First-principles data

CaYAgTe2S in Cmcm
functional: HSE06 hybrid DFT
computed direct gap Eg^dir: 1.83 eV
computed band gap with SOC: 1.28 eV
computed minimum direct band gap with spin-orbit coupling: 1.62 eV

SrGdCuTe3 in Cmcm
functional: HSE06 hybrid DFT
computed direct gap Eg^dir: 1.48 eV
computed band gap with SOC: 0.96 eV

C26H20B2F8N8Pd in P-1
functional: r²SCAN+rVV10
computed direct gap Eg^dir: 2.91 eV

Sr3CrSbO7 in I4mm
functional: HSE06 hybrid DFT
computed direct gap Eg^dir: 2.20 eV
computed band gap with SOC: 1.91 eV